DFT results

| crystal | symmetry | case | functional | remark | result |
|---|---|---|---|---|---|
| VMoPtNi | Pmmm, #47 | - | HSE06 hybrid DFT | - | density of states within about 0.2 eV of the Fermi energy 0.445 states/eV per atom; mean Fermi velocity ⟨v_F⟩ 6.233 10⁵ m/s |
| Na2Mo2O7 | P-1 | - | HSE06 hybrid DFT | - | lowest optical phonon frequency at Γ (imaginary shown as negative) 40.42 cm⁻¹ |
| GeH3BCl5PSi | P2_1/m, #11 | at p = 1 GPa | HSE06+D3(BJ) | - | calculated minimum direct band gap 3.774 eV |
| 2H-strontium nickelate | - | -3% [1-100] uniaxial strain | HISS | - | calculated energy gap 3.60 eV |
| RuFeCu4 | Pmmm, #47 | - | SevenNet-0 (machine-learned potential) | - | cell volume per atom 12.4 Å^3/atom |
| Co5Al6 | Immm, #71 | +1.6% [100] uniaxial strain | HSE12s | - | calculated energy gap 0.00 eV |
| Ta2NbW8 | C2/m, #12 | at p = 1.5 GPa | GGA-PBEsol | - | density of states within about 0.4 eV of the Fermi energy 0.420 states/eV per atom |
| ordered GeS0.75Te0.25 | C2/m, #12 | - | TM | doubtful: it includes the strain energy of another functional's geometry | formation energy per atom -0.16 eV/atom |
| Fe3SiO | Cmcm, #63 | - | GGA-PBEsol | - | lowest optical phonon frequency at Γ (imaginary shown as negative) 97.37 cm⁻¹ |
| H4SnNI3 | R3, #146 | - | r2SCAN meta-GGA | - | direction-averaged hole mass m_h (harmonic mean) 0.346 mₑ |
| CrMnF6 | R-3, #148 | - | r²SCAN+rVV10 | - | formation energy per atom -2.95 eV/atom |
| ZrTeSe4 | C2/m, #12 | -3% equibiaxial strain in (100) | rev-vdW-DF2 | - | conduction-band effective mass 0.40 mₑ |
| TaVCo2 | P2_1/m, #11 | - | GGA-PBEsol | - | density of states within about 0.2 eV of the Fermi energy 0.759 states/eV per atom |
| ordered Hg0.2Mg0.4Zn0.4S0.2Te0.8 | P1, #1 | - | GGA-PBEsol | - | direction-averaged hole mass m_h (harmonic mean) 0.268 mₑ |
| ScGaB2O6 | R-3 | - | GGA-PBEsol | - | total (electronic + ionic) dielectric constant 12.6 |
| Gd2Au2In | P4/mbm, #127 | - | r2SCAN meta-GGA | - | density of states within about 0.2 eV of the Fermi energy 0.525 states/eV per atom; isotropic shear modulus μ (Hill approximation) 36.65 GPa; Hill Young's modulus E_H 96.23 GPa; C11 125.2 GPa; C12 68.20 GPa; C13 67.24 GPa |
| ordered MgSb0.5As1.5 | Cmc2_1, #36 | at p = 1.5 GPa | GGA-PBEsol | - | direction-averaged hole mass m_h (harmonic mean) 0.259 mₑ |
| Sc2ZnAl | P4/mmm | - | HSE06 hybrid DFT | - | lowest optical phonon frequency at Γ (imaginary shown as negative) 154.0 cm⁻¹ |
| C10H4N2S2 | P-1, #2 | - | rVV10 | doubtful | conduction-band effective mass 2.07 mₑ |
| In3Ga3PAs5 | R3 | +1% uniaxial strain along [0001], other dimensions held | MACE-MPA-0 (machine-learned potential) | - | ΔE vs. the undeformed cell 0.946 meV atom⁻¹; uniaxial stress (+ tensile, − compressive) 1.145 GPa |
| Mn2Fe3Co2Ni3 | P4/mmm, #123 | - | GGA-PBEsol | - | magnetization M 1.02 μB/atom |
| ZnHfF6 | P-31c | - | DFT-LDA | - | lowest optical phonon frequency at Γ (imaginary shown as negative) 67.57 cm⁻¹ |
| BaNdV2O5 | P4/mmm | - | PBEsol+SOC | doubtful | density of states within about 0.2 eV of the Fermi energy 1.094 states/eV per atom |
| Xe | Fm-3m | at 4.5 GPa | TM | - | direction-averaged hole mass m_h (harmonic mean) 0.830 mₑ |